Task: estimate the HISS result for Al on Ga's site near the interface of amorphous Al2O3 on amorphous InGaZnO4 (0.3 Å into the amorphous InGaZnO4 from interface 2, at a site bonded to 5 O) (remark: one site in one model; shallow levels aren't counted).
Answer: equilibrium charge state for E_F = E_VBM of a-InGaZnO4 2 e and stable charge q with the Fermi energy at the amorphous InGaZnO4 conduction-band edge 0.00 e